MnRbN2 in Fd-3m was studied in linear response in r2SCAN, where its electron-phonon interaction constant λ equals 0.79. Within r²SCAN, SnPd4ScYGe in P4/mmm is found to have a bulk elastic modulus of 127 GPa.